| compound | symmetry | system | method | remark | result |
|---|---|---|---|---|---|
| cubic BAs | F-43m | C on As's site next to interstitial H, in its lowest form at each charge | DD-r2SCAN | not checked against measurements | relaxation volume in charge state -1 with the Fermi level at the valence band maximum -7.0 Å³; relaxation volume in charge state -1 with the Fermi level at the conduction band minimum -5.9 Å³; gradient of formation energy against tensile biaxial strain, (001) plane, charge -1, p-type limit (E$_F$ at VBM) 97 meV/%; rate of change of the formation energy with uniaxial-stress tensile strain along [110], q = -1, Fermi energy at the valence band edge, lowest value over orientations -29 meV/%; formation energy change per unit tensile strain under [110] uniaxial stress, highest value over orientations, q = -1, E$_F$ at the valence band maximum 124 meV/% |
| beta-Ga$_2$O$_3$ | C2/m | sulfur interstitial (S$_{i}$), in the lowest-lying minimum on its diffusion path | DFT-PBEsol | a rival form or path lies close; not checked against measurements | relaxation volume in charge state 0 19.9 Å³ |
| zinc-blende AlAs | - | hydrogen interstitial (H$_{i}$), in the lowest-lying minimum on its diffusion path | DFT-HSE06 | not checked against measurements | relaxation volume in charge state -1 with the Fermi level at the valence band maximum 0.2 Å³; relaxation volume in charge state -1 with the Fermi level at the conduction band minimum 3.5 Å³ |
| zinc-blende InP | F-43m | Na on In's site, in its lowest form at each charge | DFT-r2SCAN | - | relaxation volume in charge state -1 with the Fermi level at the valence band maximum 6.8 Å³; relaxation volume in charge state -1 with the Fermi level at the conduction band minimum -6.9 Å³; gradient of formation energy against tensile biaxial strain, (001) plane, charge -1, p-type limit (E$_F$ at VBM) -26 meV/%; rate of change of the formation energy with uniaxial-stress tensile strain along [110], q = -1, Fermi energy at the valence band edge, lowest value over orientations -26 meV/%; formation energy change per unit tensile strain under [110] uniaxial stress, highest value over orientations, q = -1, E$_F$ at the valence band maximum 0 meV/% |
| cubic AuAl$_2$ | Fm$\bar{3}$m | missing gold atom (v$_{Au}$) | DFT-r2SCAN | - | Ω$_{rel}$ (supercell size: 192 sites) -10.0 Å³; d$_{min}$(vacancy–Al) 2.49 Å |
| alpha-Ti | P63/mmc | vacancy of Ti | DFT-PBEsol | this method missed its lab check | relaxation volume -6.9 Å³; strain derivative of the formation energy under tensile biaxial strain in the (001) plane 36 meV/%; formation energy change per unit tensile strain under [100] uniaxial stress 10 meV/% |
| hexagonal La2O3 | P-3m1 | F on O's site, in its lowest form at each charge | DFT-r2SCAN | not checked against measurements | relaxation volume in charge state -1 with the Fermi level at the valence band maximum 5.6 Å³; relaxation volume in charge state -1 with the Fermi level at the conduction band minimum 5.3 Å³ |
| cubic GaP | - | phosphorus self-interstitial (P$_{i}$), lowest-energy configuration for each charge state | DFT-HSE06 | not checked against measurements | relaxation volume in charge state 0 21.8 Å³; lowest (most negative or least positive) strain derivative of the formation energy among defect orientations, (001) biaxial tension, q = 0 -146 meV/%; (dE_f/dε_∥)_max over orientations, (001) biaxial strain, tension positive, q = 0 -117 meV/%; rate of change of the formation energy with uniaxial-stress tensile strain along [110], q = 0, lowest value over orientations -118 meV/%; dE_f/dε for uniaxial stress ∥ [110] (ε > 0 in tension, q = 0, max. over orientations) 4 meV/% |
| Rh | Fm-3m | S on Rh's site | RPBE | the same calculation in PBEsol missed its lab check | relaxation volume 2.4 Å³; strain derivative of the formation energy under tensile biaxial strain in the (111) plane -52 meV/%; rate of change of the formation energy with uniaxial-stress tensile strain along [100], lowest value over orientations -30 meV/%; strain sensitivity of the defect formation energy under [100] uniaxial tensile stress, signed maximum over orientations -6 meV/% |
| bixbyite In2O3 | Ia-3 | interstitial F, in its lowest form at each charge | DFT-r2SCAN | not checked against measurements | relaxation volume in charge state -1 with the Fermi level at the valence band maximum 6.4 Å³; relaxation volume in charge state -1 with the Fermi level at the conduction band minimum 1.0 Å³; gradient of formation energy against tensile biaxial strain, (001) plane, charge -1, p-type limit (E$_F$ at VBM) -68 meV/%; rate of change of the formation energy with uniaxial-stress tensile strain along [110], q = -1, Fermi energy at the valence band edge, lowest value over orientations -40 meV/%; formation energy change per unit tensile strain under [110] uniaxial stress, highest value over orientations, q = -1, E$_F$ at the valence band maximum -6 meV/% |
| diamond cubic Si | - | chromium on a lattice site (Cr$_{Si}$), lowest-energy configuration for each charge state | DFT-HSE06 | - | relaxation volume in charge state -1 with the Fermi level at the valence band maximum 4.4 Å³; relaxation volume in charge state -1 with the Fermi level at the conduction band minimum 7.3 Å³; lowest (most negative or least positive) strain derivative of the formation energy among defect orientations, (001) biaxial tension, charge state -1, Fermi level at the valence band maximum -79 meV/%; upper bound over defect orientations of the formation energy change per unit tensile biaxial strain in the (001) plane, charge -1, Fermi level at VBM -12 meV/%; rate of change of the formation energy with uniaxial-stress tensile strain along [110], q = -1, Fermi energy at the valence band edge, lowest value over orientations -88 meV/%; formation energy change per unit tensile strain under [110] uniaxial stress, highest value over orientations, q = -1, E$_F$ at the valence band maximum 14 meV/% |
| HfZrO4 | Pc | interstitial H next to interstitial O, an ordered alloy, in its lowest form at each charge | DFT-HSE06 | not checked against measurements | relaxation volume in charge state -1 with the Fermi level at the valence band maximum 9.6 Å³; relaxation volume in charge state -1 with the Fermi level at the conduction band minimum 7.8 Å³; gradient of formation energy against tensile biaxial strain, (001) plane, charge -1, p-type limit (E$_F$ at VBM) -108 meV/%; dE^f/dε under [100] uniaxial tension, charge state -1, E$_F$ = E$_V$ -31 meV/% |
| L12 Al$_3$Sc | - | iron atom occupying an aluminum lattice site (Fe$_{Al}$) | DFT-PBEsol | not checked against measurements | relaxation volume -5.0 Å³; site-projected magnetic moment at the solute, μ$_{solute}$ 1.8 Bohr magnetons; ΔM$_{tot}$ (defective minus pristine cell) 1.6 Bohr magnetons; minimum dE_f/dε over defect orientations for biaxial tensile strain in the (001) plane 43 meV/%; (dE_f/dε_∥)_max over orientations, (001) biaxial strain, tension positive 48 meV/%; rate of change of the formation energy with uniaxial-stress tensile strain along [100], lowest value over orientations 15 meV/% |
| beta-SiC | - | arsenic interstitial (As$_{i}$), in the lowest-lying minimum on its diffusion path | DFT-PBEsol | a rival form or path lies close; not checked against measurements | relaxation volume in charge state +1 with the Fermi level at the valence band maximum 27.0 Å³; relaxation volume in charge state +1 with the Fermi level at the conduction band minimum 26.4 Å³ |
| periclase (MgO) | - | nickel interstitial (Ni$_{i}$), in the lowest-lying minimum on its diffusion path | DFT-r2SCAN | not checked against measurements | relaxation volume in charge state 0 23.4 Å³ |
| low quartz (SiO$_2$) | - | carbon atom occupying a silicon lattice site complexed with a phosphorus atom occupying a silicon lattice site (C$_{Si}$–P$_{Si}$), lowest-energy configuration for each charge state | DD-r2SCAN | not checked against measurements | relaxation volume in charge state +1 with the Fermi level at the valence band maximum -27.1 Å³; relaxation volume in charge state +1 with the Fermi level at the conduction band minimum -6.5 Å³; gradient of formation energy against tensile biaxial strain, (001) plane, charge +1, p-type limit (E$_F$ at VBM) 121 meV/%; rate of change of the formation energy with uniaxial-stress tensile strain along [100], q = +1, Fermi energy at the valence band edge, lowest value over orientations 35 meV/%; formation energy change per unit tensile strain under [100] uniaxial stress, highest value over orientations, q = +1, E$_F$ at the valence band maximum 80 meV/% |